Calculated properties

Calculations on the C interstitial near the SiO₂/4H-SiC(1-100) interface (depth 6.2 Å in 4H-SiC (interface 2), coordination 1C+2Si for q = +2, 4Si for q = -2) with DFT-HSE06 (remark: one site in one model; this method missed its lab check) yield a C-13 isotropic hyperfine constant (A_iso) on the maximum-spin atom, charge state 0 of 18.4 MHz.
With DFT-HSE06, we obtain for C on O's site with added H near the interface of amorphous HfO2 on amorphous In2O3 (2.3 Å into the amorphous In2O3 from interface 1) (remark: one site in one model; this method missed its lab check) a C-13 isotropic hyperfine constant (A_iso) on the maximum-spin atom, charge state +4 of 51.8 MHz.